Simulation summary

With PBEsol+D3, we obtain for the (111) surface plane of cuprite dicopper oxide (9.9 Å thick layer) a surface energy of 1.35 J/m2. With DFT-PBEsol, we obtain for ordered Ge₀.₅Si₀.₅O₂ (space group Cmmm) a lattice constant a of 6.062 Å, a lattice constant b of 6.129 Å, a lattice constant c of 2.785 Å, a density of 5.286 g/cm³, a mean distance to the nearest neighbour of 1.809 Å and a shortest distance between two atoms of 1.799 Å. Calculations on neutral Nᵢ in Al2 In1 N6 Sc3 (space group P4mm) (periodic cell with 48 atoms) with DFT (LDA) (remark: doubtful) yield a net spin moment of the cell of 0.004 μB and a largest spin moment on one atom of 0.000 μB. Calculations on the (110) surface plane of MnS (manganese monosulfide) (space group Fm3̄m) (10.1 Å thick layer) with DFT-PBE yield a density of states within about 0.2 eV of the Fermi level of 0.802 states/eV per atom, a spin polarisation near the Fermi level of -21.27 % and a largest spin moment on one atom of 3.431 μB. Calculations on rock-salt lanthanum monoselenide (space group Fm3̄m) with DFT-PBE yield a lattice constant a of 6.104 Å, a density of 6.365 g/cm³, a mean distance to the nearest neighbour of 3.052 Å and a shortest distance between two atoms of 3.052 Å. Experimentally, LaSe (Fm-3m) has a = 6.066 Å (NaCl type). Calculations on W_Mo (site 2 of 2) in MoAs (molybdenum monoarsenide) (space group P6₃/mmc) (1 out of 16) with DFT-r2SCAN yield a density of states within about 0.4 eV of the Fermi level of 0.450 states/eV per atom. Calculations on neutral Si_Ti in ordered TiSi₀.₅Ge₀.₅ (space group C2/m) (28-atom host supercell, chemical potentials taken from the elemental phases) with r2SCAN+rVV10 (remark: doubtful: it includes the strain energy of another functional's geometry) yield a formation energy of 1.65 eV. With DFT-PBE, we obtain for a (001)-oriented film of GeO₂ (germanium oxide) (thickness ≈ 7 Å, Ti substituted for the outermost Ge) a calculated smallest direct gap of 1.654 eV. Calculations on the (112̄0) surface plane of AgCoO₂ (silver cobaltite) (space group R3̄m) (5.7 Å thick layer) with DFT-r2SCAN yield a surface energy of 1.64 J/m2. With PET-MAD-S 1.6 (machine-learned potential), we obtain for the (010) surface plane of ordered Si₀.₅Ge₀.₅ (space group Cm) (slab thickness 3.9 Å, H-passivated) a surface energy relative to the bulk and H2 molecules of 0.324 J/m². Calculations on YPt2Ga2 (space group I4/mmm) with DFT-PBE yield a lattice constant a of 4.145 Å, a lattice constant c of 10.77 Å, a density of 11.11 g/cm³, a mean distance to the nearest neighbour of 2.641 Å and a shortest distance between two atoms of 2.481 Å. Calculations on a two-dimensional crystal of ordered W₀.₅Mo₀.₅Se₂ with HSE06@PBE yield a calculated band gap of 2.06 eV. Calculations on a two-dimensional crystal of S8 Sn3 Zr1 (space group P2/m) (1 monolayer) with DFT (LDA) yield a calculated band gap of 0.51 eV. Calculations on C (space group Fd-3m) with DFT (LDA) yield a calculated smallest direct gap of 5.642 eV. Experimentally, C (Fd-3m) has a smallest direct gap of 7.3 eV (diamond, Γ25'v to Γ15c). With DFT-PBE, we obtain for the (010) surface of W3Mo (space group Cmmm) (9.0 Å film) a work function of 4.74 eV. With rigid-ion Morse (force field), we obtain for cubic barium titanium oxide a shear modulus (Hill average) of 87.75 GPa, a Young's modulus (Hill average) of 223.2 GPa, a Poisson's ratio (Hill average) of 0.272, a longitudinal speed of sound in a polycrystal of 6.807 km/s, a transverse speed of sound in a polycrystal of 3.812 km/s and an elastic Debye temperature of 539.7 K. As measured, BaTiO3 (Pm-3m) has a Young's modulus of 120 GPa (cubic, ceramic, above Tc). As measured, BaTiO3 (P4mm) has a longitudinal speed of sound of 5.5 km/s (sample density 5.6 g/cm3) and a transverse speed of sound of 3160 m/s, or 3.16 km/s (298 K, poled ceramic, constant D). As measured, BaTiO3 (tetragonal, P4mm) has a shear modulus of 67 GPa (293 K, polycrystal average from single-crystal data) and a Poisson's ratio of 0.332 (polycrystal, 293 K). With DFT-HSE06, we obtain for a sheet of Sn2SSe (remark: doubtful) an ionization energy of 4.58 eV. With DFT-r2SCAN, we obtain for the (100) surface plane of Pt1 Si2 Ti1 (space group Pmn2₁) (8.0 Å thick layer) a mean distance to the nearest neighbour of 2.496 Å, a distance between the film's outermost nuclei of 6.206 Å and a shortest distance between two atoms of 2.441 Å. With DFT (LDA), we obtain for a two-dimensional crystal of WO₂F₂ (tungsten dioxydifluoride) (space group Cmcm) (1 monolayer) (remark: doubtful: it includes the strain energy of another functional's geometry) a formation energy of -2.68 eV/atom. With DFT-r2SCAN, we obtain for the (010) surface of Ge3Sn (space group P21/m) (8.2 Å film, hydrogen-capped) an electron affinity of 3.43 eV. With SevenNet-l3i5 (machine-learned potential), we obtain for Mo1 Ni1 Pt4 Si5 W1 (space group Pm) a shear modulus (Hill average) of 46.78 GPa, a Young's modulus (Hill average) of 129.7 GPa, a highest zone-centre vibration of the computed cell of 394.7 cm⁻¹, an energy of mixing from Mo2Pt4NiSi5 and W2Pt4NiSi5 in the Pm structure of -6.976 meV/atom, a Poisson's ratio (Hill average) of 0.386 and a longitudinal speed of sound in a polycrystal of 4.628 km/s. With rev-vdW-DF2, we obtain for a sheet of WSeTe (space group P-3m1) (1 layer) a cleavage energy of 0.37 J/m2. With r2SCAN+SOC, we obtain for the (112̄0) surface plane of Co1 Ge1 Ni1 Si3 (space group R3m) (5.8 Å thick layer) a density of states within about 0.2 eV of the Fermi level of 0.583 states/eV per atom. With DFT-PBEsol, we obtain for Cd1 Ni2 O4 (space group Fd3̄m) a density of states within about 0.4 eV of the Fermi level of 0.544 states/eV per atom, a spin polarisation near the Fermi level of 69.38 % and a largest spin moment on one atom of 0.723 μB.